Calculations on Li<sub>2</sub>AgAuTiS<sub>4</sub> in I222, #23 with PET-OMAD-S+D3(BJ) (machine-learned potential) yield a V/N of 18.4 A^3/atom.
Calculations on Sb<sub>4</sub>Se<sub>3</sub> in R-3m, #166 (at a pressure of 1 GPa) with r2SCAN+D3(BJ) (remark: doubtful: the gap is so narrow that the bands may be crossed or inverted) yield a computed smallest direct gap of 0.022 eV.
With WC, we obtain for NiWF<sub>6</sub> in R-3, #148 a heat of formation of -2.09 eV atom⁻¹.
Calculations on V<sub>2</sub>Ga in I4/mmm, #139 (constrained to the V<sub>2</sub>Al lattice) with AM05 yield a near-Fermi-level density of states (DOS, window half-width ≈ 0.2 eV) of 0.856 states/eV per atom and a ⟨v<sub>F</sub>⟩ of 2.864 10⁵ m/s.
Calculations on wurtzite ZnS in P63mc (+4.5% shear strain between [1-100] and [0001]) with Stillinger-Weber (force field) yield a strain energy of 2.721 meV/atom and a shear stress σ<sub>s</sub> of 1.037 GPa.
With DD-RSH-CAM, we obtain for SrZrO<sub>3</sub> (strontium zirconium trioxide) in R-3, #148 a computed smallest direct gap of 7.870 eV.
Calculations on NbSnSe2 in P-6m2 with PBEsol yield a V/N of 22.9 A^3/atom.
Calculations on BaScSiF in P4/nmm with PET-MAD-S 1.6 (machine-learned potential) yield a modulus of rigidity (Hill average) of 24.98 GPa, a Young's modulus E in the Hill approximation of 63.41 GPa, a c<sub>11</sub> of 100.5 GPa, a c<sub>12</sub> of 22.06 GPa, a c<sub>13</sub> of 31.70 GPa and a c<sub>33</sub> of 53.70 GPa.
With PBEsol+DMFT, we obtain for GdFe<sub>2</sub> in Fd-3m, #227 (remark: not the ground state; 4f levels left out) a computed bandgap energy of 0.00 eV.
With PET-OMAD-S (machine-learned potential), we obtain for In4AlPAs4 in I-4m2 a heat of formation of -0.24 eV atom⁻¹.
With MACE-MPA-0 (machine-learned potential), we obtain for ordered Ga<sub>1.5</sub>Al<sub>1.5</sub>NAs<sub>2</sub> in P3m1, #156 a V/N of 19.4 A^3/atom.
With PBEsol, we obtain for Mg3ZnO4 in Pm-3m a computed bandgap energy of 2.20 eV.
With PBEsol, we obtain for Hf3ZrCN3 in Pm-3m a heat of formation of -1.71 eV atom⁻¹.
With r2SCAN, we obtain for Cu<sub>2</sub>HgBr<sub>3</sub>I in P1, #1 an electron effective mass of 0.24 mₑ.
Calculations on TiC in Immm (on the lattice of TiB) with PBEsol+DMFT yield a largest long-lived d-shell local moment in the paramagnetic state of 0.055 μB, a largest unscreened (instantaneous) d-shell local moment of 1.480 μB and a quasi-particle mass in units of the bare band mass of 1.042.
With LDA, we obtain for ordered Hf<sub>0.75</sub>Zr<sub>0.25</sub> in Pm-3m, #221 a near-Fermi-level density of states (DOS, window half-width ≈ 0.2 eV) of 1.412 states/eV per atom and a ⟨v<sub>F</sub>⟩ of 4.408 10⁵ m/s.